compound & system & method & remark & ¹⁹⁷Au Fermi contact term a$_{iso}$ [MHz] & b(¹⁹⁷Au) (A$_{∥}$ = A$_{iso}$ + 2b) [MHz] \\
\hline
zinc blende GaAs & Au substituting for Ga, charge 0, spin 1, about C3v symmetry, nucleus: Au with 4 As at 2.47 to 2.53 Å, part of the defect and with the most spin & hybrid DFT (HSE06) & transition-metal guests' couplings missed their lab check; the ground state is unsure; sensitive to the k-mesh; the orbital term is left out, and may be large & -46.2 & -6.06 \\